Simulation summary

When a (11-20) slab of trigonal PtCrTe₂ (space group P-3m1) (slab thickness = 8.3 Å) is calculated with WC (remark: doubtful: it includes the strain energy of another functional's geometry), the surface energy γ is 0.59 J m⁻².

We ran r2SCAN meta-GGA on monoclinic H₄CoO₂Cl₂ (space group C2/m) and found that its maximum local spin moment is 2.664 μB. Experiment gives it an ordered moment of 3.3 μB (for Co).

When a sheet of trigonal ordered SnS₀.₅Se₁.₅ (space group P-3m1) (number of layers: 2) is calculated with HSE06 hybrid DFT, the valence band maximum below the vacuum level is 6.56 eV.

We ran PBE+D3(BJ) on hexagonal GaS (space group P6₃mc) and found that its lattice parameter a is 3.591 Å, its lattice parameter c is 30.82 Å, its density is 3.928 g/cm³, its mean nearest-neighbor separation is 2.341 Å and its mean spacing of neighbouring layers is 7.705 Å. As measured, GaS (hexagonal (lamellar), P63/mmc) has a density of 3.86 g/cm³.

We ran WC on a (10-10) film of CdSe (around 11 angstroms thick, outermost selenium swapped out for tellurium) and found that its E_vac − E_CBM is 4.21 eV.

We ran PBE+D3(BJ) on GaAlNAs (space group P3m1) and found that its DOS near EF (about ±0.4 eV) is 0.102 states/eV per atom.

When a (100) slab of tetragonal ordered Ga₀.₅Al₀.₅P (space group P-4m2) (slab thickness = 9.7 Å) is calculated with GGA-PBE, the valence band maximum below the vacuum level is 5.51 eV.

When triclinic NbTaTeSe₇ (space group P1) is calculated with r2SCAN meta-GGA, the volume per atom is 23.8 Å³ per atom.